Computed values

With PBEsol, we obtain for tetragonal Mg₄ZnSeTe₄ (space group I4̄m2) (remark: doubtful) a c-axis length of 31.37 Å.